Simulation summary

[r2SCAN] AgZnGaTe3(001) surface (I-42d, #122): γ_surf = 0.36 J m-2
[r²SCAN+rVV10] Mg23Zn8ReTe32 (P-42m): G-modulus = 15 GPa, elastic modulus = 40 GPa